At the DFT (r2SCAN) level, SrPtSb (space group P-6m2) shows a density of 8.29 g/cm^3, a formation energy ΔEcp relative to the most competing phases of 6 meV per atom, a cohesive energy (E_coh) of 4.42 eV per atom and a density of states at the Fermi level of 0.46 per eV per atom.
At the DFT (r2SCAN) level, Na2Cd3SnBi4 (space group Cm) (no spin) shows a density of 7.03 g/cm^3, a cohesive energy (E_coh) of 1.94 eV per atom and a density of states at the Fermi level of 0.196 per eV per atom.
According to DFT (r2SCAN), RhSb3 (space group Im-3) has a density of 7.70 g/cm^3, a formation energy ΔEcp relative to the most competing phases of -65 meV per atom, a cohesive energy (E_coh) of 3.71 eV per atom and a density of states at the Fermi level of 0.00 per eV per atom. Experimentally, it has a density of 7.9 g/cm³ (skutterudite, 298 K, X-ray density).
At the DFT (r2SCAN) level, LuAlCO (space group P3m1) shows a density of 7.51 g/cm^3, a formation energy ΔEcp relative to the most competing phases of 6 meV per atom and a cohesive energy (E_coh) of 6.47 eV per atom.
According to DFT (r2SCAN), Tl₄BSe₃Br (space group R3m) has a density of 6.75 g/cm^3, a formation energy ΔEcp relative to the most competing phases of 37 meV per atom and a cohesive energy (E_coh) of 3.10 eV per atom.
According to DFT (r2SCAN), Pb₃TeO₄I₂ (space group Amm2) has a density of 7.79 g/cm^3, a formation energy ΔEcp relative to the most competing phases of -13 meV per atom and a cohesive energy (E_coh) of 3.60 eV per atom. In the lab, Pb3TeO4I2 (tetragonal) shows a density of 7.73 g/cm³ (powder, X-ray density).
According to r2SCAN+rVV10, Sn₂SiSF₆ (space group P1) has a density of 4.16 g/cm^3 and a cohesive energy (E_coh) of 4.49 eV per atom.
According to r2SCAN+rVV10, Tb₆MgO₆Cl₈ (space group P-3m1) has a density of 5.40 g/cm^3 and a formation energy ΔEcp relative to the most competing phases of 25 meV per atom.
According to r2SCAN+rVV10, Bi₂Sb₂Te₃ (space group R-3m) has a density of 7.37 g/cm^3, a formation energy ΔEcp relative to the most competing phases of 14 meV per atom, a cohesive energy (E_coh) of 2.78 eV per atom and a density of states at the Fermi level of 0.02 per eV per atom.
According to r2SCAN+rVV10, ordered TlI₀.₅Br₀.₅ (space group Pmma) has a density of 7.18 g/cm^3, a formation energy ΔEcp relative to the most competing phases of 19 meV per atom and a cohesive energy (E_coh) of 2.73 eV per atom.
At the r2SCAN+rVV10 level, NaAlBr₄ (space group I-42m) shows a density of 3.20 g/cm^3, a formation energy ΔEcp relative to the most competing phases of 25 meV per atom and a cohesive energy (E_coh) of 3.24 eV per atom.
According to r2SCAN+D4, CdGa₂Ge₂Te₂Br₂ (space group P-3m1) has a density of 5.27 g/cm^3 and a formation energy ΔEcp relative to the most competing phases of 2 meV per atom.
At the DFT (r2SCAN) level, Li₃PdSi₂ (space group I4₁/amd) shows a density of 3.92 g/cm^3, a formation energy ΔEcp relative to the most competing phases of -28 meV per atom, a cohesive energy (E_coh) of 3.49 eV per atom and a density of states at the Fermi level of 0.20 per eV per atom.
According to r2SCAN+rVV10, Be7P2Se4 (space group P63/mmc) has a density of 3.58 g/cm^3, a formation energy ΔEcp relative to the most competing phases of 56 meV per atom and a cohesive energy (E_coh) of 4.12 eV per atom.
According to DFT (r2SCAN), K₃Ba₃AsP₂ (space group P-62m) has a density of 3.66 g/cm^3, a formation energy ΔEcp relative to the most competing phases of 66 meV per atom and a cohesive energy (E_coh) of 2.89 eV per atom.
At the r2SCAN+rVV10 level, La3HfSb5 (space group P63/mcm) shows a density of 7.85 g/cm^3, a formation energy ΔEcp relative to the most competing phases of -37 meV per atom, a cohesive energy (E_coh) of 4.92 eV per atom and a density of states at the Fermi level of 0.30 per eV per atom.
According to r2SCAN+rVV10, austinite CaZn(AsO₄)(OH) has a density of 4.39 g/cm^3, a formation energy ΔEcp relative to the most competing phases of -23 meV per atom and a cohesive energy (E_coh) of 4.63 eV per atom. In experiments on it, the density is 4.13 g/cm³ (austinite, natural mineral, specific gravity).
According to DFT (r2SCAN), La₂CoMnO₆ (space group C2/m) has a density of 6.94 g/cm^3, a formation energy ΔEcp relative to the most competing phases of -22 meV per atom and a cohesive energy (E_coh) of 6.11 eV per atom.
At the DFT (r2SCAN) level, Na₂Ga₃N₃ (space group P3m1) shows a density of 3.97 g/cm^3, a formation energy ΔEcp relative to the most competing phases of 86 meV per atom, a cohesive energy (E_coh) of 3.53 eV per atom and a density of states at the Fermi level of 0.11 per eV per atom.
At the DFT (r2SCAN) level, Sm₂Te₃ (space group Pnma) shows a density of 7.08 g/cm^3 and a formation energy ΔEcp relative to the most competing phases of -59 meV per atom. Experiment gives it a density of 7.31 g/cm³ (orthorhombic).
At the r2SCAN+rVV10 level, CsLuCl3 (space group P63/mmc) shows a density of 4.75 g/cm^3, a formation energy ΔEcp relative to the most competing phases of 157 meV per atom, a cohesive energy (E_coh) of 4.13 eV per atom and a density of states at the Fermi level of 0.30 per eV per atom.
At the DFT (r2SCAN) level, ScAu₂Be₂ (space group I4/mmm) shows a density of 9.87 g/cm^3, a cohesive energy (E_coh) of 4.07 eV per atom and a density of states at the Fermi level of 0.444 per eV per atom.
According to DFT (r2SCAN), CaMgNi2N2 (space group P-4m2) has a density of 4.38 g/cm^3, a formation energy ΔEcp relative to the most competing phases of 37 meV per atom, a cohesive energy (E_coh) of 4.38 eV per atom and a density of states at the Fermi level of 0.29 per eV per atom.
According to DFT (r2SCAN), scheelite-type ThGeO₄ has a density of 7.99 g/cm^3, a formation energy ΔEcp relative to the most competing phases of -8 meV per atom and a cohesive energy (E_coh) of 6.55 eV per atom. In the lab, it shows a density of 7.98 g/cm³ (scheelite (α), directly measured density).